Simulation summary

[r²SCAN+rVV10] a free-standing (001) film of 6 cation layers cut from polar orthorhombic (Pca21) ZrO2, polar axis c, 1×2 cell, with 3 × (F⁻ added on the positive face and O replaced by F on the negative face) per 53 Å² cell (remark: not checked against measurements; includes the effect of the field from its faces' net charge; it may have no barrier to the lower form; only metastable): energy above the lowest structure found for this film = 6 meV per cation
[HSE06-D3(BJ)//r²SCAN+rVV10] amorphous Al2O3 with 7.2 × 10¹⁴ F atoms/cm², etch step *AlF2 + *O + HF(g) + H2O(g) → *AlF2-F + *O-H + H2O(g), where F is shared with Al (HF splitting its H-F bond over AlF2 and O, with H2O as the proton's relay), Al site with initial bonds d(Al–F) = 1.65 and 1.72 Å, d(Al–O) = 1.79 and 1.82 Å, A_cell = 1.11 nm² (remark: not checked against measurements; a better way to the gas may need less; one patch of a glass that a learned potential made; one site of one small amorphous model; other bonds change too; the surface is metastable, as it has a lower form): desorption energy of the gaseous product = 0.93 eV
[TASK on r²SCAN geometries] α-Ga2O3 (R-3c) with Cl on 1.04% of the O sites (6.5×10²⁰ cm⁻³), periodic array of neutral dopants, at the undoped r2SCAN lattice, no spin-orbit coupling (remark: the same calculation in HSE06 missed its lab check): optical effective mass along c (undoped host with as many electrons in rigid bands) = 0.401 m_e, optical effective mass perpendicular to c (undoped host with as many electrons in rigid bands) = 0.382 m_e
[rev-vdW-DF2] HCHO* → HCO* + H* on Cp-precovered Mo(110) (2.3 Cp/nm²), simulation cell of 1.75 nm² in the surface plane (remark: this method missed its lab check on clean surfaces' barriers): activation barrier from the adsorbed reactant = 0.35 eV, reverse activation barrier from the separately adsorbed products = 0.74 eV
[LAK on r²SCAN geometries] a-In–Ga–Zn–O with cation ratio In:Ga:Zn = 10:1:1, H atom (neighbours Ga at 1.64 Å (which has 4 O), In at 2.16 Å (5 O); nearest O at 2.61 and 2.66 Å) at an O vacancy holding one H (charge 0; as H on metal; the missing O was bonded to 3 In and 1 Ga; nearest metals Ga at 1.8 Å, In at 2.3 Å, In at 2.5 Å, In at 2.8 Å and In at 3.5 Å) (remark: not checked against measurements; a learned potential made the glass; it may ionize in a larger cell; this form is never the stable one in HSE06): isotropic ¹H hyperfine coupling = 23.9 MHz, principal ¹H hyperfine value (smallest in size) = 21.3 MHz, principal ¹H hyperfine value (middle in size) = 22.1 MHz, principal ¹H hyperfine value (largest in size) = 28.3 MHz
[DD-PBE0 on HSE06 geometries] wurtzite aluminium nitride (P63mc, #186), complex of a B dopant on an Al site and a Zr dopant on an Al site, charge -1, spin 1, about Cs symmetry, nucleus: Al with 4 N at 1.83 to 1.92 Å, 3.45 Å from the atom with the most spin, mean of 2 alike (remark: sensitive to the k-mesh; the isotropic part lacks core polarization): isotropic ²⁷Al hyperfine coupling a = 10.8 MHz, axial ²⁷Al hyperfine coupling b (A∥ = a + 2b) = 0.63 MHz
[r2SCAN] Ca segregated to the coincidence interface between Mo(001) and TiN(001), Γ = 1/0.79 atoms/nm², 8:9 interface supercell, twisted by 45°, TiN lattice strained -0.7% and -0.7% (remark: this method missed its lab check; an idealized interface, with no sites tried inside the TiN): Rice-Wang change in the work of separation per solute atom (negative if embrittling) (solute on the TiN fracture surface) = 0.50 eV, change in the work of separation per area (solute on the TiN fracture surface) = 0.10 J/m²
[PBEsol] Si3N4 (amorphous, surface NH2: 4.3 nm⁻², surface NH: 4.3 nm⁻²), band of the torsion of NH2 bonded to Si (mixed with the wag of NH2 bonded to Si; one mode per cell) at the reacting site after the step N-H* + HfCl4 → N-HfCl3* + HCl, lateral cell size 1.2 nm² (remark: such values missed their lab check in r2SCAN+rVV10; one small patch, and a learned potential made the glass; the product may have lower forms; less sure, as it couples to atoms that were held): harmonic wavenumber = 712 cm-1
[DD-RSH-CAM] YAG (Y3Al5O12) (Ia-3d), Ca on Al's site, on the 16a site with 6 O neighbours at a mean 1.92 Å: distance from the Ca atom to its nearest neighbour, O (charge +1) = 2.18 Å, displacement of the Ca atom from the lattice site (charge +1) = 0.09 Å, distance from the Ca atom to its nearest neighbour, O (charge -1) = 2.21 Å, displacement of the Ca atom from the lattice site (charge -1) = 0.00 Å
[RPBE//rev-vdW-DF2] Ir(CH2CHCH2)(CO)3(ads) → Ir(CH2CCH2)(CO)3(ads) + H(ads) on Ir(211) at an O precoverage of 7.7 nm⁻², simulation cell of 1.82 nm² in the surface plane (remark: an adsorbed state may be short-lived; it may split as it lands; the barrier may be too high, as the path starts above the reactants' lowest state; the reactant is unbound in this method, so this means little): activation barrier from the adsorbed reactant = 1.03 eV
[r²SCAN+rVV10] clean GaN(10-10), band of the antisymmetric Ga-N stretch of N bonded to three Ga and Si (mixed with the Ga-N stretch of N bonded to two C and Ga; the lower in wavenumber of 2 such; one mode per cell) at the reacting site after the step SiMe3(NMe2) → SiMe3* + NMe2*, lateral cell size 1.0 nm² (remark: the product may have lower forms): mean length of the stretching bonds = 2.012 Å, Cartesian force constant between the bond's two atoms (along the bond) = 5.1 eV/Å², share of the named motion in the band = 50 %
[HSE06 ΔSCF on r²SCAN geometries] a-In–Ga–Zn–O with cation ratio In:Ga:Zn = 5:1:6, In atom (with a share of the trapped electrons; neighbours O at 2.09, 2.10 and 2.17 Å; nearest metal Zn at 2.82 Å; 4.02 Å from the defect) at interstitial H (charge -1; as a hydroxyl; nearest metals Zn at 2.2 Å, Zn at 2.4 Å, In at 2.5 Å, Zn at 2.7 Å and In at 2.7 Å) (remark: not checked against measurements; a learned potential made the glass; it may ionize in a larger cell; metals trap two of the electrons, and in HSE06 such forms are almost never as stable as charge +1; without the cell's charged background, about 0.2 eV higher per unit of positive charge): core-level In 3d binding-energy shift (relative to its element's mean in the defect-free film) = -0.66 eV
[HSE06//r²SCAN+rVV10] hydroxylated MgO(111) with 1.1 of its 13.1 bridging OH groups per nm² replaced by F, reaction OH(surface) + HF(g) → F(surface) + H2O(g), lateral cell area of 0.92 nm² (remark: not checked against measurements): mean reaction energy (from zero up to this coverage) = -0.97 eV
[PBEsol] Cr-doped layered hexagonal GaN (16.7% of cation sites, layers held flat), σ = 0, single SQS configuration, Ga40Cr8N48 (remark: not checked against measurements): energy relative to the wurtzite phase = 335.0 meV per formula unit
[HSE06] layer of (100)-oriented o-Hf0.5Zr0.5O2 with an amorphous SiO2 underlayer, Si atom (bonded to 3 O at 1.60 to 1.63 Å and 1 Si at 2.38 Å; 1.4 Å from the defect's centre; 4.9 Å into the amorphous SiO2 from the interface) at an O vacancy (charge 0; 5.7 Å into the amorphous SiO2 from the interface) in a stack (remark: one small model of the interface; the alloy is an ordered stand-in): intrinsic-atomic-orbital (IAO) charge of Si (ground state) = 1.38 e
[HSE06 on r²SCAN geometries] amorphous Ga-Zn oxide (Ga:Zn = 5:1), Ga atom (bonded to 4 O at 1.81 to 1.88 Å), defect-free, quenched sample 3 (remark: such values missed their lab check; a learned potential made the glass): quadrupole coupling C_Q of ⁷¹Ga = 24.8 MHz
[LDA + Kubo-Greenwood on PBEsol geometries] zirconium(III) nitride (Fm-3m, #225), F randomly substituted for N, 12.0 defects per 100 lattice sites, i.e. 24% of the N sublattice, static lattice, directionally averaged (remark: many defects may have changed form on relaxing): residual resistivity = 123 μΩ cm, residual resistivity per defect concentration = 10 μΩ cm per % of sites
[r2SCAN] titanium disilicide (Cmcm, #63), I bound to the Si vacancy, symmetry-distinct Si site of lowest energy, 4 I–Ti and 8 I–Si contacts, vacancy creation included, I via conversion of HI to H2, elemental Si reservoir (remark: not checked against measurements): solution energy (without zero-point energy) = 4.31 eV, solution energy (with zero-point energy) = 4.33 eV
[rev-vdW-DF2] CNH* on Al-terminated Ni2Al3(10-11): net Bader charge on the adsorbate = -2.86 e, work function change on adsorption (one adsorbate per 1.21 nm²) = -0.13 eV, highest harmonic wavenumber of the adsorbate = 3345 cm-1
[HSE06 on r²SCAN geometries] a-In–Ga–Zn–O with cation ratio In:Ga:Zn = 2:1:3, In atom (bonded to 6 O; 3.49 Å from the defect) at interstitial H (charge -1; as H on metal; nearest metals Zn at 1.6 Å, Zn at 1.7 Å, Zn at 2.8 Å, Zn at 2.8 Å and Ga at 3.0 Å) (remark: such values missed their lab check, which had only other elements; a learned potential made the glass; usually not the lowest form at this charge; the sign means little, as η is near 1): quadrupole coupling C_Q of ¹¹⁵In = -225 MHz
[HSE06-D3(BJ)//r²SCAN+rVV10] Cl-covered Si(110), neutral N atom on Si's site, 1.25 nm² cell (remark: r2SCAN+rVV10 missed its lab check; includes a rearrangement of the surface; includes the strain of a crowded layer; its electronic state is in doubt; other bonds change too; the dopant has lost some of that site's bonds): segregation energy from the sixth atomic layer to the top atomic layer (negative if favourable) = -0.92 eV
[r²SCAN+rVV10 with HSE06 band edges] ordered GeSe0.25S0.75 (P-1, #2), Y dopant on a Ge site, ordered alloy, Wyckoff position 2i, coordinated by 3 S at a mean distance of 2.44 Å, growth conditions minimizing its formation energy, μ_Y = -5.18 eV and μ_Ge = 0 eV referenced to the elemental phases (remark: not converged with the cell's size; not checked against measurements): formation energy with Fermi level at valence band top (charge +1) = 0.40 eV, formation energy with Fermi level in mid gap = 1.21 eV
[LAK on r²SCAN geometries] amorphous In-Ga oxide (In:Ga = 1:1), O atom (bonded to 2 In and 1 Ga; 3.37 Å from the defect) at interstitial H (charge +1; as a hydroxyl; nearest metals Ga at 2.4 Å, Ga at 2.4 Å, In at 2.8 Å, In at 2.9 Å and Ga at 3.0 Å) (remark: such values missed their lab check; a learned potential made the glass; includes a lasting rearrangement of the glass): quadrupole coupling C_Q of ¹⁷O = 3.92 MHz
[transition-state theory on HSE06-D3(BJ)//r²SCAN+rVV10 with a ωB97M-V cluster correction] amorphous SiO2 with 2.1 OSiMe3 and 2.1 OH per nm², etch step (*O)3Si(OH) + HF(g) + H2O(g) → (*O)3SiF + H2O(g) + H2O(g) (HF replacing OH, with H2O as the proton's relay), at the Si that starts bonded to O at 1.60, O at 1.61, O at 1.62 and O at 1.65 Å, whose 1.62 Å bond breaks, 1.45 nm² cell (remark: r2SCAN+rVV10 missed its lab check on barriers; one patch of a glass that a learned potential made; one site of one small amorphous model; the products lie above the transition state): log10 of the rate constant of crossing the barrier in s⁻¹ (from the adsorbed state, 25 °C) = -3.7, log10 of the rate constant of crossing the barrier in s⁻¹ (from the adsorbed state, 250 °C) = 2.7, log10 of the rate constant of crossing the barrier in s⁻¹ (from the adsorbed state, 600 °C) = 6.0